the gas-phase reaction ZnMe(NHEt) → ZnMe + NHEt was studied in ωB97M(2)//PBE0-D3(BJ) (remark: not checked against measurements), where its ΔH_diss(298 K) of the bond equals 330.4 kJ mol⁻¹.

the gas-phase reaction ZnHEt → ZnEt + H was studied in r²SCAN-D4//PBE0-D3(BJ), where its ΔH_diss(298 K) of the bond equals 317.3 kJ mol⁻¹.

Within ωB97M-V//PBE0-D3(BJ), the gas-phase reaction SiF3(OH) → SiF3 + OH (remark: not checked against measurements) is found to have a ΔH_diss(298 K) of the bond of 581.4 kJ mol⁻¹, a Gibbs free energy of reaction at 298 K and 1 bar of 536 kJ mol⁻¹, a Gibbs free energy of reaction at 500 K and 1 bar of 506 kJ mol⁻¹ and a Gibbs free energy of reaction at 700 K and 1 bar of 475 kJ mol⁻¹.

Within ωB97M-V//PBE0-D3(BJ), the gas-phase reaction Si(allyl)(NMe2)3 → Si(NMe2)3 + allyl (remark: not checked against measurements) is found to have a ΔH_diss(298 K) of the bond of 329.3 kJ mol⁻¹, a Gibbs free energy of reaction at 298 K and 1 bar of 271 kJ mol⁻¹, a Gibbs free energy of reaction at 500 K and 1 bar of 230 kJ mol⁻¹ and a Gibbs free energy of reaction at 700 K and 1 bar of 190 kJ mol⁻¹.

the gas-phase reaction BCl2(NH2) → BCl2 + NH2 was studied in r²SCAN-D4//PBE0-D3(BJ) (remark: not checked against measurements), where its ΔH_diss(298 K) of the bond equals 534.8 kJ mol⁻¹.

Within PBE0-D3(BJ), the gas-phase reaction TiH(OMe)3 → Ti(OMe)3 + H (remark: not checked against measurements) is found to have a ΔH_diss(298 K) of the bond of 239.1 kJ mol⁻¹ and a reaction entropy at 298 K and 1 bar of 150 J/(mol K).

the gas-phase reaction GeCl4(py) → GeCl4 + pyridine (py: pyridine) was studied in ωB97M-V//PBE0-D3(BJ) (remark: not checked against measurements), where its ΔH_diss(298 K) of the bond equals 13.9 kJ mol⁻¹, its Gibbs free energy of reaction at 298 K and 1 bar equals -31 kJ mol⁻¹, its Gibbs free energy of reaction at 500 K and 1 bar equals -64 kJ mol⁻¹ and its Gibbs free energy of reaction at 700 K and 1 bar equals -97 kJ mol⁻¹.

Within PBE0-D3(BJ), the gas-phase reaction MoO2(NMe2)2 → MoO2(NMe2) + NMe2 (remark: not checked against measurements) is found to have a ΔH_diss(298 K) of the bond of 320.4 kJ mol⁻¹ and a reaction entropy at 298 K and 1 bar of 200 J/(mol K).

Within ωB97M(2)//PBE0-D3(BJ), the gas-phase reaction BH2(OH) → BH(OH) + H (remark: not checked against measurements) is found to have a ΔH_diss(298 K) of the bond of 436.2 kJ mol⁻¹.

the gas-phase reaction TiEt(OMe)3 → TiEt(OMe)2 + OMe was studied in ωB97M(2)//PBE0-D3(BJ) (remark: not checked against measurements), where its ΔH_diss(298 K) of the bond equals 432.0 kJ mol⁻¹.

Within ωB97M(2)//PBE0-D3(BJ), the gas-phase reaction MoCpH(CO)3 → MoCpH(CO)2 + CO (remark: this method missed its lab check; a ground state's spin is unsure) is found to have a ΔH_diss(298 K) of the bond of 215.5 kJ mol⁻¹.

the gas-phase reaction CoI(CO)4 → CoI(CO)3 + CO was studied in r²SCAN-D4//PBE0-D3(BJ) (remark: this method missed its lab check; a ground state's spin is unsure), where its ΔH_diss(298 K) of the bond equals 91.9 kJ mol⁻¹.

the gas-phase reaction Se(NEtMe)2 → Se(NEtMe) + NEtMe was studied in CCSD(T)//PBE0-D3(BJ) (remark: not checked against measurements), where its ΔH_diss(298 K) of the bond equals 182.5 kJ mol⁻¹.

the gas-phase reaction HfCl(OiPr)3 → HfCl(OiPr)2 + OiPr was studied in ωB97M(2)//PBE0-D3(BJ) (remark: not checked against measurements), where its ΔH_diss(298 K) of the bond equals 508.9 kJ mol⁻¹.

the gas-phase reaction CuCp(NH3) → CuCp + NH3 was studied in r²SCAN-D4//PBE0-D3(BJ) (remark: this method missed its lab check), where its ΔH_diss(298 K) of the bond equals 161.7 kJ mol⁻¹.

the gas-phase reaction Cr(CO)5(NMe3) → Cr(CO)5 + NMe3 was studied in PBE0-D3(BJ) (remark: this method missed its lab check), where its ΔH_diss(298 K) of the bond equals 123.0 kJ mol⁻¹ and its reaction entropy at 298 K and 1 bar equals 189 J/(mol K).

the gas-phase reaction MgCp(SiH3) → MgCp + SiH3 was studied in CCSD(T)//PBE0-D3(BJ) (remark: not checked against measurements), where its ΔH_diss(298 K) of the bond equals 257.3 kJ mol⁻¹.

Within ωB97M-V//PBE0-D3(BJ), the gas-phase reaction Ti(NMe2)2(OH)2 → Ti(NMe2)2(OH) + OH (remark: not checked against measurements) is found to have a ΔH_diss(298 K) of the bond of 455.4 kJ mol⁻¹, a Gibbs free energy of reaction at 298 K and 1 bar of 408 kJ mol⁻¹, a Gibbs free energy of reaction at 500 K and 1 bar of 375 kJ mol⁻¹ and a Gibbs free energy of reaction at 700 K and 1 bar of 344 kJ mol⁻¹.

Within CCSD(T)//PBE0-D3(BJ), the gas-phase reaction ZrCp2(OEt)2 → ZrCp2(OEt) + OEt (remark: not checked against measurements) is found to have a ΔH_diss(298 K) of the bond of 403.1 kJ mol⁻¹.

Within CCSD(T)//PBE0-D3(BJ), the gas-phase reaction TiF2Cl2 → TiFCl2 + F is found to have a ΔH_diss(298 K) of the bond of 533.6 kJ mol⁻¹.

Within r²SCAN-D4//PBE0-D3(BJ), the gas-phase reaction Ni(PMe3)2 → Ni(PMe3) + PMe3 (remark: this method missed its lab check; a ground state's spin is unsure) is found to have a ΔH_diss(298 K) of the bond of 205.3 kJ mol⁻¹.

Within CCSD(T)//PBE0-D3(BJ), the gas-phase reaction Mg(CF3)2 → Mg(CF3) + CF3 (remark: not checked against measurements) is found to have a ΔH_diss(298 K) of the bond of 267.7 kJ mol⁻¹.

the gas-phase reaction Ir(acac)(chd) → Ir(chd) + acac (acac: acetylacetonato, chd: 1,3-cyclohexadiene) was studied in CCSD(T)//PBE0-D3(BJ) (remark: not checked against measurements), where its ΔH_diss(298 K) of the bond equals 496.1 kJ mol⁻¹.

Within ωB97M(2)//PBE0-D3(BJ), the gas-phase reaction PbBr2 → PbBr + Br (remark: spin-orbit coupling is treated only roughly) is found to have a ΔH_diss(298 K) of the bond of 275.1 kJ mol⁻¹.